{"formula": "ReSi", "sg": "P213", "xc": "BEEF-vdW", "ΔE_f [eV/atom]": -0.27, "measured": "formation enthalpy = -52.7 kJ/mol (298 K)"}
{"formula": "uranium trialuminide", "sg": "Pm-3m", "xc": "HSE06", "ΔE_f [eV/atom]": -0.47, "measured": "formation enthalpy = -27.3 kcal/mol (298 K)"}